{"compound": "subsurface interstitial H under the N-terminated ε-TaN(10-11) surface", "system": "the most weakly bound atom of an adsorbed layer of 9.5 H atoms/nm² (8 per cell), with the others left on the surface, most stable site 2.15 to 4.3 Å deep", "method": "RPBE on rescaled rev-vdW-DF2 geometries", "remark": "the same calculation in rev-vdW-DF2 missed its lab check on pure metals", "energy relative to adsorbed H [eV]": 0.91}